DFT results

formula  symmetry  theory  mean interatomic distance between indium and its 5 nearest neighbouring atoms [angstrom]  mean interatomic distance between gallium and its 5 nearest neighbouring atoms [angstrom]
GaInZn₂MgO₆  Pm  PBEsol  2.136  1.996